Computed values

rhombohedral CuGeO3 in #148 | r2SCAN meta-GGA | vibrational free energy (50 K) 73 meV/atom | vibrational free energy (100 K) 71 meV/atom | vibrational free energy (200 K) 61 meV/atom | vibrational free energy (298 K) 44 meV/atom | vibrational free energy (600 K) -42 meV/atom | vibrational free energy (1000 K) -210 meV/atom
monoclinic K6IBr5 in #12 | r2SCAN+rVV10 | vibrational free energy (50 K) 16 meV/atom | vibrational free energy (100 K) 7 meV/atom | vibrational free energy (200 K) -25 meV/atom | vibrational free energy (298 K) -68 meV/atom | vibrational free energy (600 K) -247 meV/atom | vibrational free energy (1000 K) -544 meV/atom
SrI2-type EuI2 | r2SCAN+rVV10 | vibrational free energy (50 K) 11 meV/atom | vibrational free energy (100 K) 0.0 meV/atom | vibrational free energy (200 K) -37 meV/atom | vibrational free energy (298 K) -87 meV/atom | vibrational free energy (600 K) -284 meV/atom | vibrational free energy (1000 K) -605 meV/atom
hexagonal ZnWN2 in #194 | r2SCAN meta-GGA | vibrational free energy (50 K) 69 meV/atom | vibrational free energy (100 K) 67 meV/atom | vibrational free energy (200 K) 58 meV/atom | vibrational free energy (298 K) 42 meV/atom | vibrational free energy (600 K) -43 meV/atom | vibrational free energy (1000 K) -210 meV/atom